Computed values

rev-vdW-DF2 predicts that (CH₃)₂NNH₂ adsorbed on F-precovered Ir(111) with 11.6 F atoms per nm² (lateral cell area: 1.03 nm²) has a d(N_ads–Ir_surf), shortest of 2.10 Å, a longest carbon-nitrogen bond length in the adsorbate of 1.50 Å and a N–N bond length in the adsorbate of 1.49 Å.